2H-phase MoS₂ (P63/mmc) with 3.12% Nb-for-Mo substitution (dopant concentration 5.8×10²⁰ cm⁻³) (layered bulk crystal, periodic neutral dopants, pristine r2SCAN+rVV10 cell, no SOC) was studied in r2SCAN on r2SCAN+rVV10 geometries (remark: not checked against measurements), where its E_VBM − EF (pristine host, rigid bands, equal hole concentration) equals 0.321 eV and its Fermi-level DOS of the undoped crystal in the rigid-band approximation (RBA) at the same hole density p equals 2.9e+21 per eV per cm³.

Within LAK on r2SCAN geometries, Ca-doped GaAs (F-43m, 6.25% of Ga sites substituted, 1.4×10²¹ cm⁻³) (regularly spaced neutral dopants, constrained to the pristine r2SCAN cell, no SO coupling) (remark: not checked against measurements) is found to have an E_VBM − EF (pristine host, rigid bands, equal hole concentration) of 0.342 eV and a Fermi-level DOS of the undoped crystal in the rigid-band approximation (RBA) at the same hole density p of 6.5e+21 per eV per cm³.